Relaxed structures from a DFT study of an O vacancy near the interface of amorphous Al2O3 on ZnO(11-20)

They can include metastable forms and reference structures, such as a clean host or a free molecule. Learned potentials proposed many of the starting structures, and made any amorphous part.

A periodic cell (Al100O277Zn128), relaxed in HSE06:
505
Lattice="11.2082 10.4233 0 -11.2082 10.4233 0 0 0 24.4161" pbc="T T T"
Zn -3.677 13.133 0.252
Zn 7.532 13.133 0.251
O -7.263 7.173 0.502
O 3.946 7.174 0.503
O -1.544 1.751 0.578
Zn 3.838 5.167 0.604
O -3.656 10.051 0.582
O 7.552 10.051 0.583
Zn -1.661 10.215 0.58
Zn 9.547 10.214 0.58
O -1.544 12.175 0.577
Zn 3.839 15.591 0.604
O -3.653 4.608 0.721
O 1.863 4.642 0.741
O -3.653 15.03 0.729
O 1.862 15.066 0.741
Zn 1.855 2.633 0.776
O -1.738 7.297 0.821
Zn -3.583 7.933 0.804
Zn 1.995 7.929 0.769
Zn 7.623 7.934 0.81
O -9.207 9.825 0.82
O 2.001 9.826 0.819
O -7.43 12.517 0.829
O 3.778 12.518 0.828
Zn 1.855 13.057 0.775
O -1.74 17.72 0.82
Zn 1.994 18.351 0.77
Zn -1.897 5.259 0.91
Zn -7.462 10.506 0.914
Zn 3.746 10.507 0.914
Zn -1.897 15.683 0.909
O -4.494 12.514 2.21
O 6.714 12.512 2.207
Zn -0.865 2.536 2.255
O 4.725 4.661 2.283
Zn -4.568 5.212 2.267
Zn -6.382 7.819 2.258
Zn 4.828 7.821 2.258
O -6.342 9.811 2.333
O -0.829 9.789 2.337
O 4.866 9.811 2.331
O 10.379 9.787 2.336
Zn -4.484 10.559 2.297
Zn 6.724 10.558 2.298
Zn -0.865 12.959 2.255
O 4.725 15.085 2.285
Zn -4.569 15.635 2.272
O 1.038 1.987 2.385
O -0.807 4.539 2.36
O -4.524 7.217 2.352
O 1.123 7.196 2.429
O 6.685 7.217 2.361
Zn -0.735 7.831 2.42
Zn -10.177 10.418 2.357
Zn 1.032 10.419 2.357
O 1.038 12.412 2.384
Zn -6.336 13.114 2.388
Zn 4.872 13.115 2.388
O -0.808 14.962 2.362
O 1.119 17.618 2.427
Zn -0.738 18.253 2.421
Zn 1.032 5.24 2.462
Zn 1.031 15.663 2.462
O -1.73 1.976 3.932
O -3.62 4.604 3.93
O -7.303 7.22 3.911
O 3.915 7.22 3.914
O -3.598 9.81 3.903
O 7.611 9.802 3.901
O -1.731 12.402 3.933
O 3.902 12.405 3.948
Zn -3.596 13.057 3.868
Zn 7.612 13.051 3.866
O -3.626 15.034 3.941
Zn 2.022 2.586 3.986
O 2.018 4.569 4.002
Zn -1.745 5.181 3.996
Zn 3.87 5.24 3.954
O -1.712 7.168 4
Zn -3.583 7.821 3.969
Zn 2.046 7.848 4.025
Zn 7.62 7.815 3.985
O -9.185 9.818 3.99
O 2.025 9.82 3.989
Zn -7.308 10.417 3.96
Zn -1.727 10.42 3.965
Zn 3.903 10.417 3.96
Zn 9.478 10.418 3.961
O -7.305 12.406 3.95
Zn 2.021 13.009 3.986
O 2.015 14.994 4.006
Zn -1.749 15.603 3.994
Zn 3.87 15.662 3.958
O -1.721 17.588 3.995
Zn 2.034 18.268 4.03
O -4.49 12.41 5.535
O 6.715 12.379 5.524
O 1.098 1.964 5.612
Zn -0.779 2.571 5.556
O -0.772 4.554 5.592
O 4.814 4.585 5.559
Zn -4.519 5.202 5.557
Zn 1.093 5.189 5.633
O -4.506 7.183 5.594
O 1.124 7.173 5.639
O 6.71 7.186 5.628
Zn -6.37 7.813 5.557
Zn -0.757 7.793 5.607
Zn 4.841 7.802 5.565
O -6.364 9.791 5.565
O -0.78 9.778 5.584
O 4.843 9.778 5.561
O 10.421 9.771 5.58
Zn -10.127 10.405 5.608
Zn -4.493 10.425 5.553
Zn 1.091 10.404 5.612
Zn 6.716 10.393 5.555
O 1.093 12.386 5.61
Zn -6.364 13.024 5.569
Zn -0.782 12.999 5.557
Zn 4.846 13.008 5.571
O -0.789 14.983 5.6
O 4.817 14.995 5.559
Zn -4.521 15.625 5.572
Zn 1.08 15.61 5.633
O 1.085 17.594 5.632
Zn -0.797 18.211 5.614
Zn 7.661 12.985 7.142
O -1.685 1.915 7.191
Zn 2.051 2.572 7.228
O -3.564 4.541 7.152
O 2.049 4.555 7.236
Zn -1.691 5.157 7.232
Zn 3.914 5.184 7.206
O -1.687 7.14 7.219
O -7.297 7.161 7.182
O 3.966 7.167 7.224
Zn -3.555 7.78 7.213
O 7.64 9.709 7.168
O -9.169 9.765 7.208
O -3.558 9.757 7.157
O 2.045 9.756 7.211
Zn -7.3 10.405 7.184
Zn -1.695 10.385 7.232
Zn 3.92 10.364 7.194
Zn 9.505 10.353 7.231
O -7.281 12.389 7.193
O -1.693 12.37 7.196
O 3.923 12.353 7.186
Zn -3.561 13.022 7.169
Zn 2.052 12.985 7.226
O -3.595 15.011 7.203
O 2.036 14.967 7.231
Zn -1.706 15.581 7.241
Zn 3.899 15.604 7.194
O -1.742 17.57 7.233
Zn 2.039 18.208 7.245
Zn 7.576 7.729 7.316
Zn 2.081 7.775 7.261
Zn -0.739 2.509 8.814
O -0.751 4.493 8.838
O 4.891 4.583 8.817
Zn -4.494 5.158 8.764
Zn 5.05 7.7 8.809
Zn -6.348 7.774 8.8
Zn -0.729 7.755 8.822
O -6.349 9.747 8.774
O 4.886 9.687 8.776
O 10.455 9.723 8.848
Zn -10.104 10.378 8.833
Zn -4.472 10.356 8.798
Zn 1.109 10.373 8.833
Zn 6.736 10.365 8.792
O -4.455 12.335 8.789
O 6.753 12.336 8.782
Zn -0.734 12.947 8.816
Zn -6.298 13.019 8.788
Zn 4.886 12.982 8.782
O -0.753 14.93 8.841
O 4.842 14.962 8.809
Zn -4.49 15.8 8.787
Zn -0.748 18.169 8.821
O 1.147 1.938 8.869
Zn 1.114 5.132 8.875
O -4.478 7.136 8.854
O 1.14 7.118 8.876
O -0.754 9.734 8.851
O 1.147 12.357 8.868
Zn 1.115 15.553 8.874
O 1.121 17.543 8.876
O -3.544 4.488 10.33
Zn 7.599 7.646 10.295
O 7.681 9.619 10.341
O -3.565 14.952 10.302
O -1.63 1.81 10.441
Zn 3.927 5.141 10.442
O -7.253 7.118 10.426
O -1.648 7.068 10.42
O 4.002 7.126 10.4
O -9.158 9.716 10.405
O -3.514 9.678 10.368
O 2.055 9.707 10.405
Zn 3.916 10.345 10.363
Zn -7.303 10.384 10.372
O -1.632 12.267 10.444
O 3.992 12.337 10.397
O -7.214 12.372 10.397
Zn 7.727 12.933 10.378
Zn -3.491 12.962 10.37
Zn 3.916 15.561 10.439
O -1.708 17.498 10.403
Zn 2.119 2.541 10.488
O 2.055 4.537 10.495
Zn -1.667 5.074 10.493
Zn -3.513 7.713 10.468
Zn 2.122 7.742 10.454
Zn 9.554 10.231 10.548
Zn 2.122 12.952 10.489
O 2.047 14.948 10.495
Zn -1.678 15.501 10.494
Zn 2.087 18.174 10.466
Zn -1.642 10.267 10.552
O -6.284 9.731 11.929
O 4.927 9.729 11.935
Zn -0.583 2.357 12.013
Zn -4.406 5.077 12.012
Zn 6.819 10.199 12.047
O 6.799 12.239 12.037
O -4.412 12.262 12.039
Zn -0.577 12.792 12.018
Zn -4.409 15.509 12.005
O 1.304 1.785 12.143
O -0.682 4.337 12.075
Zn -0.74 7.609 12.078
Zn -6.335 7.738 12.067
Zn 4.88 7.735 12.067
Zn -10.013 10.234 12.147
Zn -4.395 10.228 12.066
Zn 1.201 10.232 12.145
O 1.305 12.207 12.146
Zn -6.321 12.916 12.08
Zn 4.889 12.901 12.071
O -0.685 14.771 12.072
O -6.314 14.938 12.099
O 4.896 14.929 12.09
Zn -0.773 18.033 12.062
Zn 1.157 5.087 12.225
O -4.477 7.061 12.24
O 6.733 7.067 12.215
O 1.229 7.153 12.226
O -0.688 9.593 12.207
Zn 1.156 15.512 12.223
O 1.205 17.578 12.228
O -0.693 20.013 12.204
O -3.194 4.112 13.124
O -3.192 14.545 13.113
O -1.986 6.496 13.196
O -3.14 9.252 13.185
O 8.068 9.258 13.187
O -8.545 9.4 13.211
O 2.665 9.404 13.214
O -1.987 16.924 13.197
O 2.463 4.166 13.399
O 3.75 6.777 13.4
O 9.304 11.95 13.419
O -7.483 12.021 13.376
O -1.906 11.951 13.418
O 3.728 12.023 13.379
Al -3.447 12.869 13.429
Al 7.757 12.856 13.427
O 2.462 14.589 13.396
O 3.741 17.195 13.396
Al -7.059 10.316 13.508
Al 4.151 10.317 13.512
Al -1.548 4.811 13.639
Al 3.998 5.022 13.606
Al -3.348 7.552 13.581
Al 7.853 7.555 13.56
Al 2.287 7.753 13.579
Al -1.547 15.24 13.639
Al 4 15.44 13.596
Al 2.279 18.173 13.575
Al 2.175 2.39 13.754
Al 2.177 12.813 13.758
Al -1.623 9.936 13.903
Al 9.585 9.937 13.904
O 0.211 5.543 14.342
O 0.209 15.965 14.342
O 0.569 2.867 14.361
O 0.567 13.291 14.359
O -5.684 9.984 14.47
O 5.518 9.977 14.482
O -0.118 0.259 14.608
O -0.122 10.682 14.612
Al -0.819 1.945 14.845
O -1.278 8.33 14.828
O -4.419 12.423 14.819
Al -0.821 12.368 14.844
O 6.785 12.418 14.818
O -1.273 18.759 14.828
O -6.294 14.633 14.857
O 4.914 14.636 14.853
O -1.691 3.704 15.074
Al -0.07 7.063 15.147
O 1.352 8.117 15.083
O -1.696 14.127 15.07
Al -0.071 17.488 15.144
O 1.353 18.538 15.083
Al 1.281 4.343 15.289
O -3.689 7.316 15.329
O 7.519 7.319 15.315
Al 1.279 14.767 15.288
Al -4.424 10.692 15.384
Al 6.783 10.687 15.384
O -2.662 10.382 15.515
O 8.547 10.383 15.516
O 2.746 5.548 15.693
Al -10.229 9.852 15.706
Al 0.978 9.853 15.707
O -8.798 10.793 15.724
O 2.408 10.795 15.725
O 2.742 15.97 15.697
O 2.509 2.986 15.78
O 2.508 13.409 15.775
Al 6.148 13.637 15.948
Al -5.061 13.639 15.95
Al 3.776 4.147 16.257
O -4.353 4.85 16.254
O -6.232 7.7 16.331
O 4.978 7.697 16.332
Al -2.239 7.806 16.27
Al 3.776 14.572 16.253
O -4.352 15.276 16.252
Al -2.24 18.232 16.262
Al -4.899 6.523 16.427
Al 6.315 6.527 16.419
O -1.078 1.825 16.605
O -0.913 6.658 16.636
O -1.081 12.25 16.604
O -0.917 17.082 16.632
Al -1.236 3.582 16.775
Al -1.241 14.007 16.772
O 0.357 4.378 16.861
Al -8.056 11.931 16.856
Al 3.153 11.932 16.856
O -6.564 13.104 16.932
O 4.643 13.107 16.929
O 0.353 14.801 16.859
Al 3.442 6.736 16.976
Al 3.439 17.161 16.975
O -4.875 10.496 17.069
O 6.335 10.494 17.07
Al -1.761 10.616 17.08
Al 9.448 10.614 17.08
O -0.128 9.736 17.204
O -0.126 20.159 17.204
O -3.946 13.169 17.352
O 7.262 13.166 17.351
O 4.529 5.361 17.475
O 4.532 15.787 17.472
Al -6.189 9.125 17.613
Al 5.02 9.125 17.613
O 1.726 6.812 17.718
O -2.509 8.79 17.68
O 8.698 8.79 17.675
O 1.723 17.237 17.718
O -7.277 10.49 17.841
O 3.932 10.491 17.84
Al -3.793 4.563 17.911
Al -3.795 14.992 17.911
Al 0.18 5.91 17.973
O -4.012 6.574 18.001
Al 0.177 16.334 17.97
O -4.01 16.999 17.996
O -2.025 4.426 18.138
O -2.026 14.851 18.137
Al -4.186 11.682 18.224
Al 7.024 11.68 18.225
O -7.349 7.901 18.394
O 3.86 7.902 18.393
O -9.056 12.033 18.444
O 2.153 12.035 18.443
O -2.533 11.162 18.615
O 8.676 11.16 18.616
O 2.769 4.159 18.894
Al -3.63 8.081 18.865
Al 7.58 8.082 18.862
Al -0.115 9.04 18.855
O 2.77 14.585 18.891
Al -0.113 19.463 18.854
Al 4.495 4.488 19.037
Al 4.496 14.913 19.034
Al 1.32 3.056 19.122
O -0.52 7.317 19.12
Al 2.344 7.659 19.134
O -5.075 9.094 19.133
O 6.133 9.093 19.134
Al 1.32 13.481 19.12
O -0.522 17.74 19.119
Al 2.344 18.082 19.134
Al -8.379 10.564 19.183
Al 2.83 10.565 19.181
O -4.956 14.593 19.23
O 6.252 14.59 19.229
O -9.584 9.253 19.294
O 1.624 9.253 19.293
O -0.344 2.392 19.37
O 0.375 4.754 19.392
O -0.343 12.815 19.37
O 0.375 15.177 19.388
Al -1.246 3.953 19.73
Al -1.246 14.377 19.728
O -4.92 11.895 19.912
O 6.289 11.893 19.913
Al -1.527 11.692 20.079
Al 9.682 11.691 20.08
O -0.824 9.957 20.193
O 10.384 9.956 20.192
O -2.567 2.781 20.301
O -2.567 13.205 20.301
Al -5.486 10.253 20.43
Al 5.722 10.252 20.43
O 2.178 6.651 20.481
O -3.06 7.729 20.488
O 8.147 7.728 20.487
Al -4.24 13.556 20.505
Al 6.968 13.554 20.506
O 2.176 17.074 20.481
Al -1.411 6.964 20.633
O -7.29 10.308 20.641
O 3.918 10.307 20.64
Al -1.412 17.387 20.632
Al 2.33 4.816 20.676
Al 2.332 15.24 20.676
O 4.192 4.737 20.782
O 4.193 15.162 20.781
O 1.756 3.057 20.892
O -1.739 5.236 20.889
O 1.758 13.482 20.89
O -1.738 15.66 20.888
O -4.332 4.372 21.796
O -0.18 7.629 21.761
O -4.573 9.65 21.821
O 6.635 9.648 21.822
O -4.331 14.796 21.796
O -0.18 18.054 21.76
O -1.071 1.184 21.965
Al -0.332 9.946 21.952
O -9.823 10.586 22.02
O 1.385 10.587 22.02
O -1.072 11.608 21.966
Al -0.331 20.367 21.951
Al 5.289 5.077 22.098
O -5.749 6.836 22.14
O 5.459 6.836 22.14
Al 1.604 7.111 22.13
Al -4.11 7.783 22.1
Al 7.098 7.782 22.1
Al 5.289 15.5 22.097
Al 1.604 17.535 22.13
Al 1.649 1.964 22.206
Al 1.649 12.389 22.204
Al -8.064 10.115 22.32
Al 3.144 10.115 22.319
O 1.836 5.295 22.366
O 1.838 15.718 22.367
Al -2.558 4.945 22.481
O -8.268 8.28 22.518
O 2.939 8.28 22.519
Al -2.557 15.369 22.479
O -7.902 11.996 22.708
O 3.306 11.996 22.707
O -2.735 6.786 22.77
O -2.735 17.209 22.769
O -2.41 3.318 23.106
O -2.411 13.743 23.108
Al -1.085 2.274 23.366
Al -6.629 7.925 23.393
Al 4.58 7.925 23.393
O -1.045 9.232 23.426
Al -1.086 12.699 23.366
O -1.045 19.654 23.426
O 0.679 2.731 23.505
Al -0.986 7.372 23.535
O 0.68 13.156 23.503
O -6.576 14.589 23.492
O 4.631 14.59 23.492
Al -0.987 17.796 23.535
O -0.894 5.338 23.583
O -6.691 9.811 23.561
O 4.518 9.811 23.56
Al -4.848 10.161 23.591
Al 6.36 10.16 23.591
O -5.082 11.995 23.628
O 6.126 11.994 23.627
O -0.894 15.762 23.582
Al -6.651 12.815 23.66
Al 4.557 12.815 23.659
Al 0.853 5.138 23.774
O 6.391 8.249 23.789
O -4.818 8.251 23.787
Al 0.854 15.561 23.774
O 0.878 7.018 23.904
O 0.878 17.441 23.903
